Q: What does LC-ωPBE-D3(BJ)/SMD//B3LYP-D4 give for the aqueous cleavage of the Si-O bond of Si(CH3)2-O in the ring Si(CH3)2O(SiH2O) (a cluster model of a low-k organosilicate) by acid hydrolysis with H3O⁺ (3 additional explicit water molecules, 1 M etchant, direct pathway without an adduct, not the lowest path found) (remark: this method missed its lab check; probably too high, as the hydronium must stay beside the bond)?
A: The overall free-energy barrier ΔG‡ (25 °C, largest climb from the reactants or any earlier minimum) is 56.7 kJ mol⁻¹.

Q: What does LC-ωPBE-D3(BJ)/SMD//B3LYP-D4 give for the oxidation of the Si-Si bond in the silicon cluster model SiH(SiH₃)(OH)-SiH₃ by aqueous H₂O₂/NH₃ (3 more explicit waters, c(etchant) = 1 mol/L, etchant preassembled, oxidation in multiple steps) (remark: this method missed its lab check)?
A: The overall free-energy barrier ΔG‡ (25 °C, largest climb from the reactants or any earlier minimum) is 68.5 kJ mol⁻¹ and the base-10 logarithm of the per-bond Eyring rate in s⁻¹ at 25 °C and a pre-associated etchant concentration of 1 mol L⁻¹ is 0.8.

Q: What does r2SCAN-D4/SMD//B3LYP-D4 give for aqueous-phase Si–O bond cleavage by H2O, aided by H₃PO₄, in the SiO_xN_y model cluster SiF₃-OSi(NH₂)₃ (extra explicit waters: 3, etchant: 1 M, mechanism: associative) (remark: this method missed its lab check; another of the molecules may react from a side branch more easily)?
A: The effective activation Gibbs energy at 25 °C (maximum rise above the lowest preceding minimum, reactants and off-path minima included) is 35.3 kJ mol⁻¹ and the log10(k_Eyring/s⁻¹) per bond at 25 °C with 1 mol/L etchant is 6.6.

Q: What does LC-ωPBE-D3(BJ)/SMD//B3LYP-D4 give for the aqueous cleavage of the Ge-Ge bond of Ge(OH)F2-GeH3 (a cluster model of germanium) by HF (3 further explicit waters, etchant at 1 mol/L, associative path) (remark: this method missed its lab check; ωB97M-V's barriers for Ge and SiGe are far above those from measured etch rates)?
A: The overall free-energy barrier ΔG‡ (25 °C, largest climb from the reactants or any earlier minimum) is 202.3 kJ mol⁻¹ and the log10(k_Eyring/s⁻¹) per bond at 25 °C with 1 mol/L etchant is -22.7.

Task: estimate the PBE0-D3(BJ)/SMD//B3LYP-D4 result for the acetic acid attack in water that cleaves the Ta–O bond of a TaO(OH)₂-OTaO(OH)₂ cluster used to model Ta₂O₅ (3 additional explicit water molecules, 1 M etchant, pathway in which the metal first binds the incoming group) (remark: this method missed its lab check; the metal has fewer neighbors than in many solids, so may react far more easily than its film; the metal may hold too few waters; ωB97M-V's barriers on metals are below measured ones; forms with a further bridge, which can be much lower, were left out).
Answer: overall free-energy barrier ΔG‡ (25 °C, largest climb from the reactants or any earlier minimum) 47.7 kJ mol⁻¹ and log10(k_Eyring/s⁻¹) per bond at 25 °C with 1 mol/L etchant 4.4

Task: estimate the ωB97M-V/SMD//B3LYP-D4 result for the aqueous reaction in which a water molecule cleaves the B-O bond of B(OH)₂-OSi(OH)₃ (model cluster for borosilicate glass) (2 additional explicit water molecules, pure water, associative mechanism) (remark: this method missed its lab check).
Answer: overall free-energy barrier ΔG‡ (25 °C, largest climb from the reactants or any earlier minimum) 72.2 kJ mol⁻¹ and log10 k (Eyring, per bond, k in s⁻¹, 25 °C, pure water) 0.1

Task: estimate the LC-ωPBE-D3(BJ)/SMD//B3LYP-D4 result for the aqueous cleavage of the Si-C bond of SiF3-CH3 (a cluster model of a low-k organosilicate) by F⁻ (6 further explicit waters, etchant at 1 mol/L, associative path) (remark: this method missed its lab check).
Answer: overall free-energy barrier ΔG‡ (25 °C, largest climb from the reactants or any earlier minimum) 122.0 kJ mol⁻¹ and log10(k_Eyring/s⁻¹) per bond at 25 °C with 1 mol/L etchant -8.6

Task: estimate the r2SCAN-D4/SMD//B3LYP-D4 result for the aqueous cleavage of the Zr-O bond of Zr(OH)3-OZr(OH)3 (a cluster model of ZrO2) by HF (6 further explicit waters, etchant at 1 mol/L, a second alternative to the lowest path found, a path on which the metal first binds the new group) (remark: this method missed its lab check; the metal has fewer neighbors than in many solids, so may react far more easily than its film; the metal may hold too few waters; ωB97M-V's barriers on metals are below measured ones; forms with a further bridge, which can be much lower, were left out).
Answer: overall free-energy barrier ΔG‡ (25 °C, largest climb from the reactants or any earlier minimum) 48.0 kJ mol⁻¹